Simulation summary

formula & space group & case & theory & remark & lowest resonant phonon-scattering frequency, sharp or broad, from the scattering phase shifts [THz] \\
\hline
3C-silicon carbide & F-43m, cubic & substitutional Fe on the C site (Fe_C), charge q = 0, off-site relaxation of Fe, quasi-interstitial beside the vacant site & HSE06 (partly with r2SCAN force constants) + T-matrix & not checked against measurements; from a small supercell, whose images affect the defect strongly & 3.8 \\